According to r²SCAN+rVV10, Re replacing As (Re_As) in diarsenic triselenide (As₂Se₃) (C2/m, No. 12) (4i Wyckoff site, 6 Se neighbours, mean distance 2.68 Å) has a Bader charge on Re for defect charge state q = +2 of 1.05 e, a Bader charge on Re for defect charge state q = +1 of 1.04 e and a Bader charge on Re for defect charge state q = -1 of 0.81 e. At the HSE06+D3(BJ) level, an O dangling bond on an O with a single Hf neighbor near the interface of amorphous HfO₂ on single-layer WSe₂ (depth in a-HfO₂ = 1.3 Å, relative to interface 1) (remark: one site in one model; includes a wider rearrangement of the stack; this method missed its lab check; includes rebonding) shows a ΔQ = (Σ mi ΔR_i²)^½ between charge states +1 and -1 of 13.3 amu^½ Å. According to r2SCAN, phosphorus at the (0001)/(0001) ruthenium–titanium coincidence interface (solute on the most open Ru site, interfacial coverage 1 atom / 1.01 nm², surface cells matched 16:13, rotation 13.9°, Ti strained 2.2% and 2.2%) (remark: not checked against measurements; an idealized interface, with no sites tried inside the Ti; a lower structure may exist) has a solute segregation energy, referenced to a substitutional site in bulk Ru (negative values favour segregation) of -1.65 eV. At the r2SCAN level, an O atom (bonded to 1 In and 3 Zn; 2.60 Å from the defect) at an O vacancy holding two H (charge 0; as two H on metals; the missing O was bonded to 1 In and 3 Zn; nearest metals Zn at 1.8 Å, In at 1.8 Å, Zn at 2.2 Å, Zn at 2.7 Å and In at 3.2 Å) in amorphous In-Zn-O with In:Zn = 1:2 (remark: not checked against measurements; a learned potential made the glass; with the core hole its sign may differ) shows an initial-state oxygen 1s core-electron binding energy minus its mean value in the film without defects of 0.02 eV and a change in the atom's initial-state O 1s binding energy on introducing the defect of 0.07 eV. According to ωB97M-V//ωB97X-D3(BJ), gaseous Sn(OH)(iPr-amd) (name: (N,N'-diisopropylacetamidinato)(hydroxo)tin) (remark: not checked against measurements; the ion is at best metastable) has a vertical photodetachment energy of the anion of 0.87 eV. At the r²SCAN+rVV10 level, a Pca2_1 Hf₀.₅Zr₀.₅O₂ (111) slab in vacuum (6 cation layers) (polarization along c, alternating Hf and Zr planes, 1×2 surface cell, 2 × (OH⁻ on +P, H⁺ on −P), 2 La on Hf sites and 1 O vacancy per 91 Å² cell, dopants mid-film) (remark: not checked against measurements) shows an ECN_av(La) of 6.8, a mean lanthanum bond length ⟨d⟩ of 2.407 angstrom, an avg. La partial charge (Bader) of 2.13 e, a closest La···La contact distance of 6.09 angstrom, a shortest La–V_O distance of 1.84 angstrom and a change in bond vectors far from the dopant atoms (mean) of 0.03 angstrom. At the HSE06 ΔSCF on r²SCAN+rVV10 geometries level, an F atom (in C5H4F3O2, which has no bond to the surface; bonded to C; one of 3 alike) of reacted trifluoroacetylacetone (enol) (split into C5H4F3O2 (with no bond to the surface) and H (on N)) on β-Si₃N₄ (0001) facet functionalized with NH₂ at 6.0/nm² and NH at 6.0/nm² (surface coverage 0.67 nm⁻²) (remark: not checked against measurements; other products may be lower) shows a core-level F 1s binding-energy shift (relative to F bonded to C in gaseous Htfac) of -2.17 eV. According to DD-r²SCAN, Sn on In's site next to interstitial O in bixbyite In2O3 (Ia-3) (in its lowest form at each charge) (remark: the pair may not be bound; the supercell may bias an open shell's anisotropy; not checked against measurements) has a lowest principal value of the elastic dipole tensor for q = +2, EF = E_VBM (positive = expansive) of 6.0 eV, an intermediate principal double-force moment of the defect (elastic dipole, positive = expansive), charge +2, Fermi level at the top of the valence band of 9.4 eV and an elastic dipole tensor, max. principal value (q = +2, EF at VBM, > 0 for expansion) of 16.1 eV. According to RPBE, a dangling bond of Si3≡C• type near the SiO₂ interface with both polar faces of 4H-SiC (model 3) (0.8 Å into the 4H-SiC from interface 2, the C face, (000-1), of 4H-SiC against SiO2, total charge 0, reaction: C• + H2 → C-H + H) (remark: one path at one site in one model; the same calculation in HSE06 missed its lab check) has a forward reaction barrier of 0.17 eV, a reverse reaction barrier of 0.14 eV and a reaction energy (negative = exothermic) of 0.03 eV. According to ωB97M-V/C-PCM//B3LYP-D4, the aqueous cleavage of the Sn-O bond of Sn(CH3)(OH)2-OSn(OH)2CH3 (a cluster model of a tin-oxo resist) by Cl⁻ (3 further explicit waters, etchant at 1 mol/L, a path on which the metal first binds the new group) (remark: this method missed its lab check; includes the metal's uptake of water; the metal may hold too few waters; forms with a further bridge, which can be much lower, were left out) has a Gibbs free energy of the reactant complex relative to the separated reactants at 25 °C of -13.4 kJ mol⁻¹, a ΔG‡(TS1) vs. separated reactants (Sn–Cl formation, 25 °C) of -11.5 kJ mol⁻¹, a ΔG‡(TS2) with respect to the separated reactants for Sn–O bond scission at 25 °C of -4.8 kJ mol⁻¹ and a Gibbs energy ΔG of the post-reactive complex relative to the reactants at infinite separation (25 °C) of -16.1 kJ mol⁻¹. According to r2SCAN, interstitial P in WSi2 (I4/mmm) (most stable site, P next to 4 Si and 3 W, host Si displaced off the lattice sites) (remark: rough, from a coarse k-mesh) has a relaxation volume ΔV_rel of 19.2 Å3. At the DD-r²SCAN level, an Au–C defect pair (Au_Si–Cᵢ) in elemental silicon-I (total magnetization (μB): 0 for q = -1, 1 for q = -2) (remark: the same atoms are lower as another defect; the spin is unsure; may be a broken-symmetry spin state; such values missed their lab check) shows a structural relaxation energy of the q = -1 state from the atomic positions of the q = -2 state of 0.10 eV, a Huang–Rhys factor in charge state -1, starting from the geometry of charge state -2 of 4.4, an effective harmonic phonon energy of the q = -1 potential energy curve in the -1/-2 configuration coordinate diagram of 21 meV, a structural relaxation energy of the q = -2 state from the atomic positions of the q = -1 state of 0.09 eV, a Huang–Rhys factor in charge state -2, starting from the geometry of charge state -1 of 4.2 and an effective harmonic phonon energy of the q = -2 potential energy curve in the -1/-2 configuration coordinate diagram of 21 meV. According to transition-state theory on RPBE//r²SCAN+rVV10, the reaction O-AlEt2* + H2O2 → O-AlEt(OOH)* + C2H6 (co-reactant's ligand exchange; following O-H* + AlEt3 → O-AlEt2* + C2H6; the grafted Al is bonded to one O and one OH of the surface) on α-cristobalite SiO2(101) with 4.9 single silanols per nm² (1.63 nm² cell) (remark: r2SCAN+rVV10 missed its lab check on barriers) has a log_10 r for barrier crossing from the gas phase (r in s⁻¹ per unoccupied site, p = 1 Torr, T = 100 °C) of -3.1, a log_10 r for barrier crossing from the gas phase (r in s⁻¹ per unoccupied site, p = 1 Torr, T = 200 °C) of -2.4, a log_10 r for barrier crossing from the gas phase (r in s⁻¹ per unoccupied site, p = 1 Torr, T = 300 °C) of -1.9, a log_10 r for barrier crossing from the gas phase (r in s⁻¹ per unoccupied site, p = 1 Torr, T = 400 °C) of -1.6, a log10 k for the surface reaction of the adsorbed reactant (k in s⁻¹, 100 °C) of 3.3 and a log10 k for the surface reaction of the adsorbed reactant (k in s⁻¹, 200 °C) of 5.3. According to ωB97M-V/SMD//B3LYP-D4, the aqueous cleavage of the Si-Si bond of Si(OH)3-SiH2CH3 (a cluster model of carbon-doped silicon) by F⁻ (extra explicit waters: 3, etchant: 1 M, mechanism: associative) (remark: this method missed its lab check; in ωB97M-V/SMD it lies below a neighboring minimum, so is no barrier from that side) has a Gibbs energy ΔG of transition state 3 (hydrogen transfer step) with respect to infinitely separated reactants at 25 °C of 46.3 kJ mol⁻¹. According to HSE06, an N vacancy with 2 H atoms added near the interface between Al₂O₃ and Al₀.₂₅Ga₀.₇₅N(0001) (at a depth of 1.5 Å in Al₀.₂₅Ga₀.₇₅N, measured from interface 1 between its Ga face (0001) and Al₂O₃) (remark: one site in one model; a metastable level; this method missed its lab check) has a (+1/0) charge transition level above the VBM of Al₀.₂₅Ga₀.₇₅N of 3.34 eV and a (0/-1) charge transition level above the VBM of Al₀.₂₅Ga₀.₇₅N of 2.69 eV. At the PBEsol level, single-layer NbOI₂-type TaOBrI with Br up and I down (nonpolar reference, at the polar phase's lattice) (remark: not checked against measurements; it has no polar well) shows an E − E_polar of 0.0 meV per 8-atom cell.